{"formula": "hexagonal FrCdCl3", "sg": "P63/mmc, hexagonal", "case": "selenium on the chlorine site, 1 in 18", "xc": "HSEsol", "theoretical widest gap near the Fermi level [eV]": 2.393, "theoretical gap between filled and empty levels [eV]": 1.603, "net spin moment of the cell [μB]": 1, "largest spin moment on one atom [μB]": 0.537}